crystal  space group  case  method  result
ZnLuAlSe₄  I4̄  -  HSE06  average electron effective mass 0.41 mₑ
NbMoAl₆  P4/mmm  -  mBEEF  DOS near EF (about ±0.2 eV) 0.432 states/eV per atom
Sc2MoS  R-3m  -  HSE06  calculated band gap 0.0 eV
CdBiO₂F  P2₁/m  -  SevenNet-0+D3(BJ) (machine-learned potential)  lowest zone-center optical phonon frequency (negative if imaginary) 39.52 1/cm
cubic YOH  F4̄3m  -  HSE06  average electron effective mass 0.61 mₑ
HgSnBi₂  Fm3̄m  at 3 GPa  HSE06  mean atomic volume 27 Å^3/atom
EuLiP  P6₃/mmc  -  SCAN+rVV10  net spin moment 2.3 μB per atom
TmMn₂Ge₂  I4/mmm  -  rMS-RPBEl  net spin moment 1.2 μB per atom
Ti₄CrN₅  I4/mmm  -  MACE-MPA-0 (machine-learned potential)  c44 104.0 GPa; Hill-averaged Poisson ratio 0.259; polycrystalline longitudinal elastic wave velocity vl 8.771 km s⁻¹; polycrystalline shear wave velocity 5.005 km s⁻¹; θD from elastic constants 785.0 K
Ba₂AuN  Cmcm  +1% biaxial strain in the (001) plane  r2SCAN  energy difference ΔE with respect to the unstrained lattice 0.988 meV atom⁻¹; average in-plane stress (tensile positive) 0.689 GPa
Rb₂PtF₆  P3̄m1  -  rev-vdW-DF2  mean atomic volume 17 Å^3/atom
Ti2Pd2GaSb  Ama2  -  r2SCAN  directionally averaged hole effective mass (harmonic mean) 0.930 mₑ